Simulation summary

Calculations on a C atom (in C2F3O2; bonded to 2 O and C) of the adsorbed product of the step OH* + CF3COOH → O2CCF3* + H2O on amorphous SiO$_2$ with a surface OH density of 4.1 nm⁻² (coverage = 0.69/nm2) with r2SCAN on r2SCAN+rVV10 geometries (remark: one small patch, and a learned potential made the glass; the surface is metastable, as it has a lower form; the product may have lower forms; less sure, as electrons probably drifted into a level that the hole pulls down) yield a QTAIM charge of C in the presence of the core hole, including the hole's charge of 0.63 e and a screening electrons gained by the adsorbate with the core hole (Bader count, which overstates charge transfer) of 0.18.
With r2SCAN on r2SCAN+rVV10 geometries, we obtain for a C atom (in C8H21HfN2O; bonded to 3 H and C; one of 4 alike) of the adsorbed product of the step O-Hf(NEt2)3* + H2O → O-Hf(NEt2)2(OH)* + HNEt2 (earlier: Hf(NEt2)4 binds at O-H and loses NEt2 as HNEt2) on surface-hydroxylated m-HfO$_2$($\bar{1}$11) (2.3 OH_t and 2.3 OH_br per nm²) (coverage = 0.76/nm2) (remark: the product may have lower forms) a Bader effective charge of carbon in the ground state of 0.09 e, a QTAIM charge of C in the presence of the core hole, including the hole's charge of -1.08 e, a screening electrons gained by the adsorbate with the core hole (Bader count, which overstates charge transfer) of 0.11 and an initial-state C 1s CLS range over like atoms (max − min) of 0.21 eV.
With r2SCAN on r2SCAN+rVV10 geometries, we obtain for a C atom (in C4H13N2Si; bonded to 3 H and N; one of 4 alike) of the adsorbed product of the step Si-H* + SiH(NMe2)3 → Si-SiH(NMe2)2* + HNMe2 on dimerized Si(100) (2×1) with a monolayer of H, one on each dimer atom (coverage = 0.85/nm2) (remark: the product may have lower forms) a Bader effective charge of carbon in the ground state of 0.35 e, a QTAIM charge of C in the presence of the core hole, including the hole's charge of -0.76 e and a screening electrons gained by the adsorbate with the core hole (Bader count, which overstates charge transfer) of 0.27.
Calculations on a C atom (bonded to 3 H and Al, and to Ru of the surface; one of 2 alike) of intact adsorbed AlMe2Cl on clean Ru(0001) surface (coverage = 0.99/nm2) with r2SCAN on r2SCAN+rVV10 geometries (remark: at best metastable, as a reacted form is lower) yield a Bader effective charge of carbon in the ground state of -0.71 e, a QTAIM charge of C in the presence of the core hole, including the hole's charge of -1.38 e and a screening electrons gained by the adsorbate with the core hole (Bader count, which overstates charge transfer) of 0.53.
Calculations on a C atom (bonded to 2 H and 2 C; one of 2 alike) of intact adsorbed BuSH on bare TiN(100) surface (coverage = 0.86/nm2) with r2SCAN on r2SCAN+rVV10 geometries yield a Bader effective charge of carbon in the ground state of 0.09 e and an initial-state C 1s CLS range over like atoms (max − min) of 0.32 eV.
With r2SCAN on r2SCAN+rVV10 geometries, we obtain for a C atom (bonded to 3 H and N; one of 6 alike) of intact adsorbed SiH(NMe2)3 on clean Si-Co-Si trilayer-terminated CoSi$_2$(111) (coverage = 0.91/nm2) (remark: at best metastable, as a reacted form is lower) a Bader effective charge of carbon in the ground state of 0.24 e and an initial-state C 1s CLS range over like atoms (max − min) of 0.45 eV.
Calculations on a surface C atom (bonded to 3 Si, and to O of the adsorbate; 0.5 Å below the adsorbate-free surface's top heavy atom) beside adsorbed atomic O on 4H-SiC(0001), with one H on each top Si atom (coverage 1.02 per nm²) with r2SCAN on r2SCAN+rVV10 geometries (remark: at best metastable, as a reacted form is lower; a bond of the surface opens) yield a Bader effective charge of carbon in the ground state of -1.54 e and a QTAIM charge of C in the presence of the core hole, including the hole's charge of -1.47 e.
Calculations on a C atom (bonded to 3 H and Zn; one of 2 alike) of intact adsorbed ZnMe2 on (0001) surface of β-Si$_3$N$_4$ with NH$_2$ and NH coverages of 6.0 and 6.0 nm⁻² (coverage = 0.67/nm2) with r2SCAN on r2SCAN+rVV10 geometries yield a Bader effective charge of carbon in the ground state of -0.29 e, a QTAIM charge of C in the presence of the core hole, including the hole's charge of -1.18 e, a screening electrons gained by the adsorbate with the core hole (Bader count, which overstates charge transfer) of 0.10 and an initial-state C 1s CLS range over like atoms (max − min) of 0.11 eV.
Calculations on a C atom (bonded to 2 O and C) of intact adsorbed acetic acid on Ir(111), with a quarter layer of O in fcc hollows (2×2) (coverage 0.98 per nm²) with r2SCAN on r2SCAN+rVV10 geometries (remark: at best metastable, as a reacted form is lower) yield a Bader effective charge of carbon in the ground state of 1.59 e, a QTAIM charge of C in the presence of the core hole, including the hole's charge of 0.39 e and a screening electrons gained by the adsorbate with the core hole (Bader count, which overstates charge transfer) of 0.83.